DFT results

When Co3MoTi4 (space group P4/mmm, tetragonal) is calculated with GGA-PBEsol, the formation enthalpy is -0.34 eV atom⁻¹.

When BiSnS (space group C2/m, monoclinic) is calculated with MS0 (remark: doubtful: it includes the strain energy of another functional's geometry), the formation enthalpy is -0.11 eV atom⁻¹.

When VW2S5Te (space group P3m1, trigonal) is calculated with vdW-DF2 (remark: doubtful: it includes the strain energy of another functional's geometry), the formation enthalpy is -0.63 eV atom⁻¹.

When Ru3WNb2Ti2 (space group I4mm, tetragonal) is calculated with optB86b-vdW (remark: doubtful: it includes the strain energy of another functional's geometry), the formation enthalpy is -0.40 eV atom⁻¹.